Calculated properties

At the r2SCAN level, orthorhombic Y₄CN (space group Imma) shows a λ⟨ω²⟩ (r2SCAN, with any SOC correction) of 251 meV² and an ωln of 22.1 meV.